Calculated properties

At the vdW-DF3-opt1 level, the (11-20) surface of In3Se (R-3m) (3.9 Å film) shows a density of states within about 0.2 eV of the Fermi level of 0.345 states/eV per atom. According to HSE12s, a (110) film of Ta3Ag2 (about 7 Å thick) has a density of states within about 0.2 eV of the Fermi level of 0.541 states/eV per atom. According to HSE06 hybrid DFT, the (100) facet of SrLa4Pt4 (I4/m) (14.3-Å-thick slab) has a density of states within about 0.2 eV of the Fermi level of 0.529 states/eV per atom. At the DFT-LDA level, MoRhPt (I4mm) shows a density of states within about 0.2 eV of the Fermi level of 0.797 states/eV per atom and a mean Fermi velocity of 4.923 10⁵ m/s. According to TASK, the (110) facet of Ca4YSe5 (I4/m) (13.0-Å-thick slab) has a density of states within about 0.2 eV of the Fermi level of 0.249 states/eV per atom. According to DFT (PBEsol), MnFe2Ni (P4mm) (remark: doubtful) has a density of states within about 0.2 eV of the Fermi level of 1.123 states/eV per atom, a mean Fermi velocity of 2.795 10⁵ m/s, a spin polarisation near the Fermi level of 24.93 % and a largest spin moment on one atom of 1.983 μB. According to LDA+SOC, the (100) facet of ScRhCu2 (I4/mmm) (7.3-Å-thick slab) has a density of states within about 0.2 eV of the Fermi level of 0.411 states/eV per atom. According to mTASK, the (100) facet of Ni3Cu (Imm2) (7.4-Å-thick slab) has a density of states within about 0.2 eV of the Fermi level of 0.866 states/eV per atom, a spin polarisation near the Fermi level of -72.44 % and a largest spin moment on one atom of 0.874 μB. According to HSE06 hybrid DFT, the (11-20) facet of CoAu2CuSn4 (P3m1) (4.1-Å-thick slab) has a density of states within about 0.2 eV of the Fermi level of 0.360 states/eV per atom. At the DFT (PBEsol) level, the (101) facet of Rb2TcCl2Br4 (I4/mmm) (17.5-Å-thick slab) shows a density of states within about 0.2 eV of the Fermi level of 1.317 states/eV per atom. According to r2SCAN meta-GGA, the (010) facet of NbCoP (Pnma) (3.6-Å-thick slab) has a density of states within about 0.2 eV of the Fermi level of 0.641 states/eV per atom. According to HSE06 hybrid DFT, a (110) film of PdAl (approximately 10 Å thick, with In on the outermost Al sites) (remark: doubtful) has a density of states within about 0.2 eV of the Fermi level of 0.351 states/eV per atom. According to DFT (PBEsol), the (110) facet of GdPtSi (I4_1md) (5.8-Å-thick slab) has a density of states within about 0.2 eV of the Fermi level of 0.788 states/eV per atom, a spin polarisation near the Fermi level of -12.40 % and a largest spin moment on one atom of 6.963 μB. According to r2SCAN+rVV10, the (0001) facet of VCo3 (R-3m) (13.9-Å-thick slab) (remark: doubtful) has a density of states within about 0.2 eV of the Fermi level of 0.628 states/eV per atom, a spin polarisation near the Fermi level of -75.12 % and a largest spin moment on one atom of 1.745 μB. At the rev-vdW-DF2 level, the (010) facet of Hf2PdSi2 (C2/m) (7.8-Å-thick slab) shows a density of states within about 0.2 eV of the Fermi level of 0.652 states/eV per atom. According to r2SCAN meta-GGA, the (100) facet of SrMg2PtSi (I4mm) (4.4-Å-thick slab) (remark: doubtful) has a density of states within about 0.2 eV of the Fermi level of 0.399 states/eV per atom. At the r2SCAN meta-GGA level, the (001) surface of Pd3AsSe (C2/m) (12.8 Å film) shows a density of states within about 0.2 eV of the Fermi level of 0.587 states/eV per atom. At the TASK level, the (001) facet of Rb2TcBr2I4 (C2/m) (12.6-Å-thick slab) shows a density of states within about 0.2 eV of the Fermi level of 1.433 states/eV per atom. According to DFT (PBEsol), Mo4Cr3 (I4/mmm) has a density of states within about 0.2 eV of the Fermi level of 0.721 states/eV per atom, a shear modulus (Hill average) of 111.0 GPa, a Young's modulus (Hill average) of 293.3 GPa, an elastic constant C11 of 473.6 GPa, an elastic constant C12 of 162.8 GPa and an elastic constant C13 of 177.9 GPa. At the DFT (PBEsol) level, the (100) facet of Ni5Zn2As (I4/mmm) (5.4-Å-thick slab) shows a density of states within about 0.2 eV of the Fermi level of 0.942 states/eV per atom. At the DFT-LDA level, a (001) film of Rh (metallic rhodium) (ca. 9 Å thick) shows a density of states within about 0.2 eV of the Fermi level of 1.523 states/eV per atom. According to DFT-LDA, the (100) surface of CoTi2Si2 (P4/mbm) (11.8 Å film) has a density of states within about 0.2 eV of the Fermi level of 0.539 states/eV per atom. According to vdW-DF-cx+SOC, the (010) facet of PuNiC2 (Amm2) (4.5-Å-thick slab) has a density of states within about 0.2 eV of the Fermi level of 1.696 states/eV per atom, a largest spin moment on one atom of 4.591 μB and a largest orbital moment on one atom, in size of 2.543 μB. According to r2SCAN meta-GGA, the (101) surface of Sr8Ca (I4/mmm) (10.6 Å film) has a density of states within about 0.2 eV of the Fermi level of 1.319 states/eV per atom. According to r2SCAN meta-GGA, a (001) film of La5RuTe4 (film thickness ~10 Å, plane indexed on the ordered lattice, Ir replacing the outermost Ru atoms) has a density of states within about 0.2 eV of the Fermi level of 0.724 states/eV per atom. According to r2SCAN meta-GGA, the (10-10) facet of Ti6CuGa2 (P-62m) (12.6-Å-thick slab) has a density of states within about 0.2 eV of the Fermi level of 1.206 states/eV per atom. According to DFT-LDA, a sheet of WSnS4 (Cm) (1-layer-thick film) has a density of states within about 0.2 eV of the Fermi level of 0.372 states/eV per atom. At the r2SCAN meta-GGA level, the (101) facet of rutile tungsten(IV) oxide (P4_2/mnm) (4.7-Å-thick slab) shows a density of states within about 0.2 eV of the Fermi level of 0.191 states/eV per atom. According to DFT (PBEsol), the (100) facet of BaPd2Sb2 (P4/nmm) (9.4-Å-thick slab) has a density of states within about 0.2 eV of the Fermi level of 0.533 states/eV per atom. At the r2SCAN meta-GGA level, the (110) facet of AgCu2 (I4/mmm) (3.8-Å-thick slab) shows a density of states within about 0.2 eV of the Fermi level of 0.312 states/eV per atom. According to vdW-DF3-opt2, the (110) surface of Hf5Rh4Cu (P4/mmm) (9.2 Å film) has a density of states within about 0.2 eV of the Fermi level of 0.723 states/eV per atom. According to HSEsol+SOC, the (110) facet of ordered Ta0.5Nb0.5W (P4/mmm) (4.5-Å-thick slab) (remark: doubtful) has a density of states within about 0.2 eV of the Fermi level of 0.961 states/eV per atom.